Simulation summary

## WAg4O5 (space group C2/m)
hybrid DFT (HSE06) results
E_form: -0.85 eV atom⁻¹

## MnPdF6 (space group R-3)
r2SCAN+U results
site magnetic moment (max.): 2.55 μ_B
magnetization: 0.00 T
ferromagnetic stabilization energy relative to the lowest competing magnetic order: -1 meV per magnetic atom